Computed values

[r²SCAN] GeC (P-6m2): volume per atom = 11 Å^3/atom
[HSE06] trigonal AlGa₂N₃ (No. 156), under biaxial strain of +1% in the (0001) plane: volume per atom = 11 Å^3/atom
[rVV10] TiBi4 (Ibam): volume per atom = 30 Å^3/atom
[GFN1-xTB (tight binding)] monoclinic ordered In₀.₁₂₅Ga₀.₃₇₅Al₀.₅As (No. 5): volume per atom = 23 Å^3/atom